Computed values

According to ωB97M-V//ωB97X-D3(BJ), gaseous WH2F2 (name: difluorodihydridotungsten) (remark: a ground state's spin is unsure) has a spin degeneracy of the electronic ground state of 3.